- InGa3Se4 (space group P21/m), freestanding sheet, 1 ML: r2SCAN+D4 cleaving energy 0.22 J m-2